Computed values

DFT-PBEsol predicts that Co4 Cr3 Ge4 Mn1 (#12) has a formation energy of -0.13 eV/atom.
MACE-MPA-0 (machine-learned potential) predicts that K2 Li2 O4 Rh1 (#12) has a formation energy of -1.48 eV/atom.
DFT-PBEsol gives La2TaNbO8 (Cm) (remark: doubtful) a directionally averaged hole effective mass (harmonic mean) of 2.358 m0.
PET-OMat-S (machine-learned potential) gives substitutional Zr on the U site in B3 Re1 U1 (#194) (on 1 of 6 sublattice sites) a ΔE$_{sub}$ of -0.13 eV.
r²SCAN+D3(BJ) gives the (100) facet of ordered In$_{0.2}$Ga$_{0.4}$Al$_{0.4}$P (#119) (3.9 Å thick) an E$_{vac}$ − E$_{CBM}$ of 3.69 eV.
DFT-PBEsol gives substitutional In on the Mo site (site 3 of 3) in a sheet of Mo3 Re1 S10 Ta1 (on 1 of 6 sublattice sites) an electron work function of 5.23 eV.
r²SCAN+SOC gives substitutional Ag on the Pd site (site 2 of 2) in TiAl3-type TaPd$_{3}$ (on 1 of 27 sublattice sites) a density of electronic states g(E) within roughly 0.4 eV on either side of the Fermi level of 0.369 states/eV per atom.
DFT (r2SCAN) predicts that the (110) facet of Ag2 Ca3 Zn1 (#123) (7.7 Å thick) has an electron work function of 2.96 eV.
PBEsol+DMFT gives the (100) facet of As2 Co2 Zr1 (#129) (5.9 Å thick) a largest long-lived d-shell local moment in the paramagnetic state of 0.377 Bohr magnetons, a maximum instantaneous local moment of a d shell of 1.446 Bohr magnetons and an effective mass enhancement of 1.461.
DFT (r2SCAN) predicts that ordered CaPb$_{2}$Se$_{1.5}$S$_{1.5}$ (#47) has a volume of 27.2 Å^3/atom.
DFT-PBEsol predicts that the (010) facet of Cu1 In1 Y4 (#11) (7.0 Å thick) has a γ$_{surf}$ of 1.13 J/m^2.
hybrid DFT (HSE06) gives ordered FeIn$_{0.5}$Ga$_{1.5}$Se$_{4}$ (#5) a magnetic moment per atom of 0.57 Bohr magnetons per atom.